Compound & Symmetry & Case & Functional & Remark & Formation enthalpy [eV] \\
\hline
Mg$_3$Ag$_{12}$Al & No. 123 & neutral Al antisite on the Mg site (site 2 of 2), 32-atom supercell, referenced to the pure elements & DFT-HSE06 & doubtful: it includes the strain energy of another functional's geometry & 0.39 \\
ordered ZnS$_{0.5}$Se$_{0.25}$Te$_{0.25}$ & No. 115 & neutral vacant Se site, 32-atom supercell, referenced to the pure elements & PET-MAD-S 1.6 (machine-learned potential) & - & 4.07 \\
Y$_3$Au$_2$Ga & No. 123 & neutral Ga antisite on the Au site, 24-atom supercell, referenced to the pure elements & MACE-MPA-0 (machine-learned potential) & - & 0.56 \\
ordered Zr$_{0.5}$Ti$_{1.5}$VSi$_3$ & No. 6 & neutral N at an interstitial site, 24-atom supercell, referenced to the pure elements & DFT-r2SCAN & - & -0.94 \\
ordered Pb$_2$CdSe$_{1.5}$Te$_{1.5}$ & No. 8 & neutral vacant Pb site (site 2 of 4), 36-atom supercell, referenced to the pure elements & DFT (LDA) & doubtful: it includes the strain energy of another functional's geometry & 1.59 \\
ordered LaAgSi$_{0.5}$Sn$_{0.5}$ & No. 156 & neutral N at an interstitial site, 24-atom supercell, referenced to the pure elements & DFT-HSE06 & doubtful: it includes the strain energy of another functional's geometry & -0.66 \\
NbCo$_4$Ag & No. 216 & neutral H at an interstitial site, 24-atom supercell, referenced to the pure elements & DFT-PBEsol & - & 0.19 \\
ordered AlP$_{0.5}$As$_{0.5}$ & No. 29 & neutral vacant Al site (next to 3 As and 1 P), 32-atom supercell, referenced to the pure elements & DFT-HSE06 & - & 3.78 \\
ordered Mg$_{0.5}$Cd$_{0.5}$S$_{0.75}$Se$_{0.25}$ & No. 160 & neutral vacant Se site, 32-atom supercell, referenced to the pure elements & DFT-r2SCAN & - & 2.92 \\
ordered In$_{0.25}$Ga$_{0.5}$Al$_{0.25}$Se & No. 156 & neutral vacant Ga site (site 4 of 4), 48-atom supercell, referenced to the pure elements & HSE06+D3(BJ) & doubtful: it includes the strain energy of another functional's geometry & 2.96 \\
ordered Sc$_3$SiTe$_{1.5}$Se$_{0.5}$ & No. 2 & neutral vacant Te site (site 1 of 2), 36-atom supercell, referenced to the pure elements & DFT-PBEsol & - & 3.44 \\
SnHfNb$_2$S$_8$ & No. 10 & neutral vacant S site (next to 1 Nb and 2 Sn), 24-atom supercell, referenced to the pure elements & r2SCAN+D3(BJ)-ATM & - & 1.43 \\
La3Pt2In3 & P-62m & neutral La vacancy, 24-atom cell, from the pure elements & DFT-PBEsol & - & 3.45 \\
ZrTa$_2$Pt$_2$Se$_{10}$ & No. 156 & neutral vacant Ta site (site 2 of 2), 45-atom supercell, referenced to the pure elements & HSE06+D3(BJ) & doubtful: it includes the strain energy of another functional's geometry & 3.62 \\
VRh$_6$Al & No. 123 & neutral H at an interstitial site, 32-atom supercell, referenced to the pure elements & rMS-RPBEl & doubtful: it includes the strain energy of another functional's geometry & 0.20 \\
Ta$_4$Nb$_4$CN$_3$ & No. 156 & neutral O at an interstitial site, 48-atom supercell, referenced to the pure elements & DFT-PBEsol & - & -2.63 \\
Nb$_3$WMo$_2$ & No. 65 & neutral vacant Nb site (next to 6 Mo and 2 Nb), 24-atom supercell, referenced to the pure elements & DFT-PBEsol & - & 4.13 \\
Mg2RuFeO6 & R3 & neutral Li interstitial, 40-atom cell, from the pure elements & SCAN+rVV10 & doubtful: it includes the strain energy of another functional's geometry & -2.19 \\
Ba$_2$CaPd$_3$Bi$_4$ & No. 115 & neutral vacant Pd site (5-fold site), 30-atom supercell, referenced to the pure elements & DFT (LDA) & doubtful: it includes the strain energy of another functional's geometry & 0.94 \\
Ti2Ru3IrAl2 & P4/mmm & neutral Ti vacancy, 32-atom cell, from the pure elements & DFT-PBEsol & - & 5.12 \\
Cs$_2$BaSn$_2$S$_4$ & No. 12 & neutral vacant Cs site, 27-atom supercell, referenced to the pure elements & DFT-r2SCAN & - & 2.37 \\
Zr$_2$Te & No. 12 & neutral vacant Te site (site 2 of 2), Zr-rich environment, 36 atoms per supercell & DFT-r2SCAN & - & 1.45 \\
TiMo$_3$S$_6$Se$_2$ & No. 25 & neutral vacant Mo site (next to 6 S), 24-atom supercell, referenced to the pure elements & rVV10 & doubtful: the cell, or its vacuum, may be too small for this result & 3.98 \\
LaScPd$_2$ & No. 123 & neutral La antisite on the Pd site, 32-atom supercell, referenced to the pure elements & r2SCAN+SOC & - & 2.62 \\
AgZn2GaO4 & I-42m & neutral Ga-on-Ag antisite, 32-atom cell, from the pure elements & DFT-r2SCAN & - & -0.49 \\
BaSrSiO$_4$ & No. 11 & neutral vacant Ba site, 28-atom supercell, referenced to the pure elements & DFT-HSE06 & doubtful: it includes the strain energy of another functional's geometry & 10.03 \\
ordered HfSn$_{0.5}$Ge$_{0.5}$O$_4$ & No. 35 & neutral Ge antisite on the Sn site, 48-atom supercell, referenced to the pure elements & AM05 & doubtful: it includes the strain energy of another functional's geometry & 0.52 \\
Ta$_2$W$_3$Mo$_2$ & No. 12 & neutral Ta antisite on the W site (14-fold site), 28-atom supercell, referenced to the pure elements & DFT-r2SCAN & - & -0.17 \\
ordered TiV$_4$Ge$_{0.5}$Si$_{2.5}$ & No. 1 & neutral vacant Ti site, 32-atom supercell, referenced to the pure elements & DFT (LDA) & doubtful: it includes the strain energy of another functional's geometry & 2.23 \\
RbNiInCl6 & P312 & neutral In interstitial, 27-atom cell, from the pure elements & DFT-r2SCAN & - & 1.05 \\
WVS2Se2 & P1 & neutral V vacancy (next to 1 S and 5 Se), 24-atom cell, from the pure elements & rVV10 & - & 3.72 \\
Nb$_4$W$_3$ & No. 1 & neutral vacant W site (next to 9 Nb and 5 W), W-rich environment, 35 atoms per supercell & DFT-r2SCAN & - & 3.45 \\